At the optB88-vdW level, hexagonal CuZnIn2 (space group #194) shows a mean density of states in a window of roughly ±0.2 eV centred on EF of 0.339 states/eV per atom.
According to r²SCAN, tetragonal Ti2ZrNi (space group #123) (using the Ti2NbNi cell parameters) has a mean density of states in a window of roughly ±0.2 eV centred on EF of 0.907 states/eV per atom, a mean Fermi speed of 3.124 10⁵ m/s, a direction-averaged Drude plasma frequency of 4.316 eV, an ωp (basal plane) of 4.770 eV, an intraband plasma energy for polarisation parallel to the c axis of 3.220 eV and a bulk resistivity × MFP, directional mean of 10.68 10⁻¹⁶ Ω m².
According to LDA, orthorhombic CaSrGaSi (space group #38) has a mean density of states in a window of roughly ±0.2 eV centred on EF of 0.408 states/eV per atom.
At the HSE level, Au3Ag2In (space group P-6m2) (+1.5% shear strain between [11-20] and [0001]) shows a mean density of states in a window of roughly ±0.2 eV centred on EF of 0.224 states/eV per atom, an energy relative to the unstrained structure of 0.199 meV per atom and a τ of 0.276 GPa.
According to LDA+SOC, rhombohedral SrMoF6 (space group #148) has a mean density of states in a window of roughly ±0.2 eV centred on EF of 0.916 states/eV per atom, a highest spin moment of any atom of 1.651 μB and a maximum absolute m_orb over all atomic sites of 0.327 μB.
At the HSE12s+SOC level, hexagonal Ta4Co3 (space group #191) shows a mean density of states in a window of roughly ±0.2 eV centred on EF of 0.621 states/eV per atom.
According to rSCAN, tetragonal Mg3Y2Sc (space group #123) has a mean density of states in a window of roughly ±0.2 eV centred on EF of 1.173 states/eV per atom.
At the r2SCAN+SOC level, Nb4WMo3 (space group P4/mmm) shows a mean density of states in a window of roughly ±0.2 eV centred on EF of 0.619 states/eV per atom.
At the GGA-PBEsol level, rhombohedral KIrS2 (space group #166) shows a mean density of states in a window of roughly ±0.2 eV centred on EF of 0.230 states/eV per atom and a mean Fermi speed of 2.273 10⁵ m/s.
At the OFR2 level, cubic Ni3Zn (space group #221) shows a mean density of states in a window of roughly ±0.2 eV centred on EF of 0.843 states/eV per atom, a mean Fermi speed of 2.878 10⁵ m/s, a spin polarisation in the vicinity of the Fermi level of -45.25 % and a highest spin moment of any atom of 0.447 μB.
According to GGA-PBEsol, WMo5Pt2 (space group P-4m2) (remark: doubtful) has a mean density of states in a window of roughly ±0.2 eV centred on EF of 1.006 states/eV per atom.
According to SCAN, monoclinic TaVMoP3 (space group #8) has a mean density of states in a window of roughly ±0.2 eV centred on EF of 0.442 states/eV per atom.
At the rSCAN level, gamma′-TiCo3 (+1.5% biaxial (001) strain at constant perpendicular cell length) (remark: doubtful) shows a mean density of states in a window of roughly ±0.2 eV centred on EF of 0.853 states/eV per atom, a mean Fermi speed of 2.737 10⁵ m/s, a spin polarisation in the vicinity of the Fermi level of -92.29 % and a highest spin moment of any atom of 1.360 μB.
According to HSE, tetragonal Zn2Sc2Zr (space group #139) has a mean density of states in a window of roughly ±0.2 eV centred on EF of 0.499 states/eV per atom, a Hill-averaged shear modulus GH of 52.72 GPa, a Young's modulus E in the Hill approximation of 128.0 GPa, an elastic stiffness coefficient c11 of 139.3 GPa, an elastic stiffness coefficient c12 of 20.29 GPa and an elastic stiffness coefficient c13 of 57.79 GPa.
According to GGA-PBEsol, trigonal LaMgNi2Ga2 (space group #164) has a mean density of states in a window of roughly ±0.2 eV centred on EF of 0.619 states/eV per atom, a Hill-averaged shear modulus GH of 39.93 GPa, a Young's modulus E in the Hill approximation of 104.6 GPa, an elastic stiffness coefficient c11 of 172.8 GPa, an elastic stiffness coefficient c12 of 64.33 GPa and an elastic stiffness coefficient c13 of 54.82 GPa.
At the r2SCAN+rVV10 level, trigonal NiCo2Sn2 (space group #156) shows a mean density of states in a window of roughly ±0.2 eV centred on EF of 0.907 states/eV per atom.